{"formula": "4H-silicon carbide", "sg": "No. 186", "case": "complex of B replacing Si and Ge replacing Si, 4H polytype, charge 0, spin 1/2, on the hexagonal site of Si and the hexagonal site of Si, about C1 symmetry, nucleus: Si with 4 C at 1.86 to 1.90 Å, 1.86 Å from the atom with the most spin", "xc": "PBEsol on HSE06 geometries", "remark": "the isotropic part lacks core polarization", "isotropic ²⁹Si hyperfine coupling a [MHz]": 18.5, "axial ²⁹Si hyperfine coupling b (A∥ = a + 2b) [MHz]": 0.29}
{"formula": "silicon", "case": "complex of substitutional Pt and substitutional Te, charge +1, spin 1/2, about Cs symmetry, nucleus: Si with 1 Pt at 2.32 Å and 3 Si at 2.33 to 2.41 Å, 2.32 Å from the atom with the most spin, mean of 2 alike", "xc": "r²SCAN on HSE06 geometries", "remark": "the isotropic part lacks core polarization", "isotropic ²⁹Si hyperfine coupling a [MHz]": -20.6, "axial ²⁹Si hyperfine coupling b (A∥ = a + 2b) [MHz]": -5.76}
{"formula": "β-silicon nitride", "sg": "No. 176", "case": "Hg replacing Si, charge -3, spin 1/2, about Cs symmetry, nucleus: Si with 4 N at 1.65 to 1.77 Å, 2.9 Å from the atom with the most spin, mean of 2 alike", "xc": "DD-PBE0 on HSE06 geometries", "remark": "this charge is never the stable one; the isotropic part lacks core polarization", "isotropic ²⁹Si hyperfine coupling a [MHz]": 4.65, "axial ²⁹Si hyperfine coupling b (A∥ = a + 2b) [MHz]": -0.51}
{"formula": "alpha-quartz silica", "case": "Cd replacing Si, charge +1, spin 3/2, about C1 symmetry, nucleus: Si with 4 O at 1.59 to 1.67 Å, 4.01 Å from the atom with the most spin", "xc": "DD-PBE0 on HSE06 geometries", "remark": "a lower, rearranged state exists; the isotropic part lacks core polarization", "isotropic ²⁹Si hyperfine coupling a [MHz]": 13.0, "axial ²⁹Si hyperfine coupling b (A∥ = a + 2b) [MHz]": -0.33}